Simulation summary

- NiCu2Zn (space group P4/mmm): LDA DOS within ~0.2 eV of E$_{F}$ 0.263 states/eV per atom, average Fermi velocity 6.868 10⁵ m/s